The (100) surface of TaMnSi4 (C2/m, no. 12) (7.8 Å film) was studied in PBE, where its average nearest-neighbor distance equals 2.459 Å, its separation of the film's two opposite outermost atomic planes equals 6.291 Å and its minimum interatomic distance equals 2.378 Å.
The (100) surface of NiCu6 (C2/m) (12.6 Å film) was studied in PBE, where its average nearest-neighbor distance equals 2.505 Å, its separation of the film's two opposite outermost atomic planes equals 11.79 Å and its minimum interatomic distance equals 2.456 Å.
The (001) surface of θ-Al2O3 (C2/m) (21.9 Å film) was studied in PBEsol, where its average nearest-neighbor distance equals 1.778 Å, its separation of the film's two opposite outermost atomic planes equals 20.82 Å and its minimum interatomic distance equals 1.707 Å.
The (010) surface of ordered W0.5Mo0.5 (Cmmm, no. 65) (9.0 Å film) was studied in PBE, where its average nearest-neighbor distance equals 2.679 Å, its separation of the film's two opposite outermost atomic planes equals 6.594 Å and its minimum interatomic distance equals 2.672 Å.
Within r2SCAN, the (10-10) surface of KSnAs (P63mc, no. 186) (14.2 Å film) is found to have an average nearest-neighbor distance of 2.891 Å, a separation of the film's two opposite outermost atomic planes of 14.38 Å and a minimum interatomic distance of 2.634 Å.
Within LDA, the (110) surface of InAlN2 (I-42d) (9.9 Å film) is found to have an average nearest-neighbor distance of 1.906 Å, a separation of the film's two opposite outermost atomic planes of 8.553 Å and a minimum interatomic distance of 1.786 Å.
Within PBE+D3(BJ), a 2D sheet of BiVC2 (P63mc, no. 186) (3 layers) is found to have an average nearest-neighbor distance of 2.023 Å, a distance between the outermost atomic planes of 17.16 Å and a mean spacing of neighbouring layers of 6.853 Å.
The (11-20) surface of CoCuSi4 (R-3m, no. 166) (7.7 Å film) was studied in PBEsol, where its average nearest-neighbor distance equals 2.302 Å, its separation of the film's two opposite outermost atomic planes equals 6.055 Å and its minimum interatomic distance equals 2.243 Å.
The (010) surface of monoclinic HfO2 (P21/c, no. 14) (5.2 Å film) was studied in PBEsol, where its average nearest-neighbor distance equals 1.977 Å, its separation of the film's two opposite outermost atomic planes equals 4.152 Å and its minimum interatomic distance equals 1.927 Å.
The (010) surface of SrHfRu4Si4 (C2/m, no. 12) (6.2 Å film) was studied in PBEsol, where its average nearest-neighbor distance equals 2.469 Å, its separation of the film's two opposite outermost atomic planes equals 4.867 Å and its minimum interatomic distance equals 2.298 Å.
The (111) surface of Mo (Im-3m) (7.3 Å film) was studied in PBE, where its average nearest-neighbor distance equals 2.595 Å, its separation of the film's two opposite outermost atomic planes equals 5.935 Å and its minimum interatomic distance equals 2.504 Å.
Within PBEsol, the (11-20) surface of SnGe4C (P3m1, no. 156) (3.9 Å film) is found to have an average nearest-neighbor distance of 2.227 Å, a separation of the film's two opposite outermost atomic planes of 2.874 Å and a minimum interatomic distance of 1.870 Å.
Within PBE, the (11-20) surface of BaHgO2 (R-3m) (8.4 Å film) is found to have an average nearest-neighbor distance of 2.143 Å, a separation of the film's two opposite outermost atomic planes of 5.990 Å and a minimum interatomic distance of 1.984 Å.
The (110) surface of Co3NiB2 (Fmm2, no. 42) (5.4 Å film) was studied in PBE, where its average nearest-neighbor distance equals 2.031 Å, its separation of the film's two opposite outermost atomic planes equals 4.562 Å and its minimum interatomic distance equals 1.966 Å.
Within PBE, the (110) surface of Li2ClF (P4/mmm, no. 123) (4.8 Å film) (remark: doubtful: the cells may differ in a second way, such as a distortion that only some of them made, so their differences needn't come from the stated change) is found to have an average nearest-neighbor distance of 2.090 Å, a separation of the film's two opposite outermost atomic planes of 3.035 Å and a minimum interatomic distance of 1.816 Å.
The (11-20) surface of AlBNP (P3m1, no. 156) (7.9 Å film) was studied in PBE, where its average nearest-neighbor distance equals 1.714 Å, its separation of the film's two opposite outermost atomic planes equals 6.846 Å and its minimum interatomic distance equals 1.414 Å.